Simulation summary

With GAM, we obtain for rhombohedral KLaSSe in R3m (remark: doubtful: it includes the strain energy of another functional's geometry) a heat of formation of -1.61 eV per atom. With PBEsol, we obtain for monoclinic In3GaScAlP6 in C2 a cell volume per atom of 23.6 Å3/atom. Calculations on the monoclinic SrY2F8 (001) surface in C2 (5.1 Å thin film) with HSE06 yield a CBM depth below vacuum of 1.18 eV. With HISS, we obtain for S substituting for Te in K3TeH in Pm-3m (1 in 8) a calculated widest DOS gap near the Fermi level E_F of 4.177 eV and a calculated E_LUMO − E_HOMO of 4.177 eV.